Computed values

Q: What does HSE06 (partly with r2SCAN force constants) + T-matrix and Boltzmann transport give for a vanadium substitutional on silicon in 4H-silicon carbide (P6_3mc, #186) (4H polytype, quasi-cubic (k) Si site, charge -1, 2 unpaired electrons, no free-carrier scattering, 1e20 defects/cm³, 300 K, relaxation-time approximation) (remark: the same calculation in r2SCAN missed its lab check on dopants that give free carriers; the defect's scattering is probably a little low; leaves out scattering by the defect's spin or reorientation; from a small supercell, whose images affect the defect strongly)?
A: The frequency below which phonons contribute 50% of κ_L is 2.7 THz and the phonon MFP at 50% thermal conductivity accumulation is 1400 nm.

Q: What does PBEsol (partly with r2SCAN force constants) + T-matrix and Boltzmann transport give for O on C's site in C (Fd-3m) (neutral, 2 unpaired electrons, 1e20 defects/cm³, 300 K, relaxation-time approximation) (remark: the same calculation in r2SCAN missed its lab check; leaves out scattering by the defect's spin or reorientation; from a small supercell, whose images affect the defect strongly)?
A: The frequency below which phonons contribute 50% of κ_L is 6.1 THz and the phonon MFP at 50% thermal conductivity accumulation is 1300 nm.